r²SCAN+rVV10 run on Zn4SSeTe2 (space group P-42m), neutral S interstitial, 32-atom cell finished: calculated maximum bandgap in the neighbourhood of the Fermi energy = 1.747 eV, calculated energy of the lowest unoccupied state relative to the highest occupied state = 1.747 eV
r²SCAN run on AlGaN2 (space group P3m1, no. 156), neutral Ga vacancy, 36 atoms/cell (remark: doubtful) finished: calculated maximum bandgap in the neighbourhood of the Fermi energy = 2.344 eV
r²SCAN+rVV10 run on As2Se3 (space group C2/m, no. 12) finished: calculated maximum bandgap in the neighbourhood of the Fermi energy = 0.797 eV, calculated energy of the lowest unoccupied state relative to the highest occupied state = 0.797 eV [experiment: As2Se3 (amorphous): optical gap = 1.75 eV (approximate)]
HSE run on MnCs2S2 (space group Ibam, no. 72), P substitutional on S, 25% P-doped (remark: doubtful) finished: calculated maximum bandgap in the neighbourhood of the Fermi energy = 1.028 eV